{"formula": "ZnCd3Se3Te", "sg": "Cm", "case": "P = 4.5 GPa", "xc": "r2SCAN0", "volume [Å³/atom]": 26}
{"formula": "GaB2N2P", "sg": "I-4m2", "xc": "DFT-r2SCAN", "transverse speed of sound in a polycrystal [km/s]": 6.272, "elastic Debye temperature [K]": 967.5}
{"formula": "iron dicarbide (FeC2)", "sg": "Pmmn", "xc": "r2SCAN+SOC", "density of states within about 0.4 eV of the Fermi level [states/eV per atom]": 0.502, "largest spin moment on one atom [μB]": 2.029, "largest orbital moment on one atom, in size [μB]": 0.090}
{"formula": "Zn3Be2S4Se", "sg": "I-4m2", "xc": "DFT-r2SCAN", "hole mass (harmonic mean over directions) [m_e]": 0.446}
{"formula": "CrCoSe2", "sg": "P-31m", "xc": "DFT-r2SCAN", "remark": "doubtful", "bulk modulus [GPa]": 99}
{"formula": "Lu-Cu-In compound LuCu4In", "sg": "F-43m", "case": "under biaxial strain of +3.6% in the (001) plane", "xc": "HISS", "density of states within about 0.2 eV of the Fermi level [states/eV per atom]": 0.093, "energy relative to the unstrained cell [meV/atom]": 21.15, "mean in-plane stress, positive in tension [GPa]": 5.836}
{"formula": "Be2HgZn3O6", "sg": "P3m1", "xc": "MACE-MPA-0 (machine-learned potential)", "formation energy [eV/atom]": -1.6}
{"formula": "radium strontium selenide (RaSr2Se3)", "sg": "P-3m1", "xc": "DFT-r2SCAN", "volume [Å³/atom]": 34}
{"formula": "Cs-Rb-Ag-Bi compound Cs3RbAg2Bi2", "sg": "Pm", "xc": "DFT-PBEsol", "bulk modulus [GPa]": 14}
{"formula": "Li2RbTeF", "sg": "P4/mmm", "xc": "DFT-PBEsol", "lowest optical phonon at the zone centre (negative if imaginary) [cm⁻¹]": -253.5}
{"formula": "La-Ni-Pt-Zn compound La2NiPtZn", "sg": "Cm", "xc": "optPBE-vdW", "density of states within about 0.4 eV of the Fermi level [states/eV per atom]": 0.817, "energy of mixing from La2Ni2Zn and La2Pt2Zn in the Immm structure [meV/atom]": -10.03}
{"formula": "Li2Al", "sg": "Cmcm", "xc": "DFT-HSE06", "remark": "without LO-TO splitting", "highest zone-center phonon frequency [cm-1]": 403}